First-principles data

With DFT-LDA, we obtain for rhombohedral ordered MgHf<sub>0.5</sub>Zr<sub>0.5</sub>O<sub>3</sub> (R3, no. 146) an energy of mixing from MgHfO3 and MgZrO3 in the R-3 structure of 0.049 meV/atom.